monoclinic PdPtSe4 (No. 14), (0 1 0) facet, 8.9 Å thick layer by DFT (PBEsol) -> electron affinity 4.48 eV
AlN (F-43m), (110) surface, 4.6 Å film by r2SCAN meta-GGA -> ionization potential 5.30 eV [observed: AlN (P63mc): ionisation energy = 9.5 eV (air-exposed epitaxial film, unchanged after sputter and anneal, synchrotron ARUPS)]
tetragonal Sn2Ag3Ni3 (No. 115), Fe_Ni defect (site 2 of 3), doped with 16.7% iron by r2SCAN meta-GGA -> density of states within about 0.4 eV of the Fermi level 0.513 states/eV per atom, spin polarisation near the Fermi level -9.96 %, net spin moment of the cell 2.789 μB, largest spin moment on one atom 2.794 μB
trigonal AlInN2 (No. 156), neutral Va_N defect (next to 1 Al and 3 In), pure-element reservoirs, 36-atom supercell by optB88-vdW (remark: doubtful: it includes the strain energy of another functional's geometry) -> formation energy 2.01 eV
monoclinic InSc4YN6 (No. 8), Ti_Sc defect (site 3 of 4), substituted fraction x = 1/8 by DFT (PBEsol) -> theoretical widest gap near the Fermi level 0.489 eV, theoretical gap between filled and empty levels 0.000 eV
orthorhombic VTaO5 (No. 31), (1 0 0) facet, 9.4 Å thick layer by DFT (PBEsol) -> electron affinity 5.15 eV
Ge2PbC3, sheet, in-plane strain εxx = εyy = +1.2% by DFT (PBEsol) -> lattice constant a 3.006 Å, height between the outermost atoms 7.586 Å
tetragonal Cu2GeSe4 (No. 121), (1 0 1) facet, 9.5 Å thick layer by PET-OMat-S (machine-learned potential) -> surface energy 0.26 J/m²
hexagonal SnCu2Ag (No. 187), (11-20) facet, 4.1 Å thick layer by r2SCAN meta-GGA -> density of states within about 0.2 eV of the Fermi level 0.349 states/eV per atom
trigonal MoW2NbS8 (No. 156), neutral Va_W defect (site 1 of 2), supercell of 36 atoms by PBE+D3(BJ) -> mean outward shift of the defect site's first shell of neighbours 0.001 Å, largest shift of a host atom 0.308 Å
orthorhombic Ga2InAs3 (No. 44), (1 0 0) facet, 4.1 Å thick layer by DFT-LDA -> ionization potential 5.36 eV
monoclinic ScLaBe2O5 (No. 9) by revTPSS (remark: doubtful: it includes the strain energy of another functional's geometry) -> formation energy -3.07 eV per atom
orthorhombic Ga3PAsSb (No. 44), (0 1 0) facet, 4.1 Å thick layer by PET-OMAD-S (machine-learned potential) -> surface energy 0.54 J/m²
monoclinic YNaSeS (No. 8) by HSE06@PBE -> theoretical band gap 3.06 eV
orthorhombic NiRu3 (No. 36), (1 1 0) facet, 4.5 Å thick layer by MACE-MPA-0 (machine-learned potential) -> surface energy 2.71 J/m²
monoclinic W6C5 (No. 12), (1 1 0) facet, 8.7 Å thick layer by DFT (PBEsol) -> work function 4.45 eV